compound	case	functional	remark	Fermi-referenced Cu 2p3/2 XPS binding energy calibrated to a single measured peak [eV]	ΔBE(Cu 2p3/2) vs. the substrate peak [eV]	ΔBE_initial(Cu 2p3/2) vs. substrate peak [eV]	final-state (screening) contribution to the Cu 2p3/2 binding energy shift from the substrate line [eV]
bare Cu(111) surface	surface Cu atom (bonded to 9 Cu, and to Zr of the adsorbate; 0.3 Å below the adsorbate-free surface's top heavy atom) beside intact adsorbed ZrCl4, at a coverage of 1.14/nm²	r²SCAN ΔSCF on r²SCAN+rVV10 geometries	its lab check passed, but had no case like this	933.35	0.55	0.83	-0.28